Simulation summary

[HSE06] (100)-oriented Sr4Hf3SnO12 surface [P-1], top layer 2 O, then O and Sr2HfSn, from the bulk band edges: electron affinity = 1.3 eV
[HSE06] (10-11)-oriented Li8PtO6 surface [R-3], top layer Li, then O, from the bulk band edges: electron affinity = 0.7 eV